Simulation summary

rev-vdW-DF2//r²SCAN+rVV10 gives SiHMe3 adsorbed on fluorinated monoclinic HfO2(-111), with 18.3 F per nm² (coverage 0.76 per nm², intact) (remark: not checked against measurements; the surface is metastable, as it has a lower form; a bond of the surface opens) a ΔE_ads (negative means binding) of -0.69 eV.
r²SCAN+rVV10 gives AlMe2(OiPr) adsorbed on Si(100)-(2×1), with one Cl on each dimer atom (molecularly adsorbed at 0.85 per nm²) (remark: not checked against measurements; counts from the monomer, though the vapour can be largely dimers; at best metastable, as a reacted form is lower in r2SCAN+rVV10) a ΔE_ads (negative means binding) of -0.48 eV.
rev-vdW-DF2 predicts that Si₂H₆ adsorbed on the Ru(0001) surface with 1.9 preadsorbed acetylacetonate ligands per nm² (1.59 nm² cell, acac: acetylacetonate) (remark: this method missed its lab check on clean surfaces; an adsorbate has partly split; it may split as it lands) has a binding energy to the surface (negative if bound) of -4.64 eV.
optB88-vdW//rev-vdW-DF2 predicts that cyclo-CH₂CH₂CH₂CH₂CHCH adsorbed on Mo(321) (remark: the same calculation in rev-vdW-DF2 missed its lab check) has a binding energy to the surface (negative if bound) of -1.82 eV and an energy of formation from CH₄(g) and H₂(g) of 3.40 eV.
RPBE//rev-vdW-DF2 gives CO₂/ε-TaN(10-11) (N-terminated surface) (remark: the same calculation in rev-vdW-DF2 missed its lab check) a binding energy to the surface (negative if bound) of -1.56 eV and a formation energy relative to H₂O(g), CH₄(g) and H₂(g) of 0.46 eV.
optB88-vdW//rev-vdW-DF2 predicts that N₂ on Rh(211) (remark: the same calculation in rev-vdW-DF2 missed its lab check) has a binding energy to the surface (negative if bound) of -0.82 eV and an energy of formation from NH₃(g) and H₂(g) of 0.73 eV.
r²SCAN+rVV10 predicts that atomic Cl adsorbed on TiN(111), with a full layer of O in the places of the next N (coverage 1.08 per nm²) (remark: not checked against measurements; an idealized termination; a bond of the surface opens) has a ΔE_ads (negative means binding) of -3.53 eV and an adsorption energy with respect to 1/2 Cl₂(g) of -2.22 eV.
RPBE gives atomic O adsorbed on Ir(111), with a quarter layer of O in fcc hollows (2×2) (coverage of 0.98 nm⁻²) (remark: not checked against measurements) a ΔE_ads (negative means binding) of -4.06 eV and an adsorption energy with respect to 1/2 O₂(g) of -1.16 eV.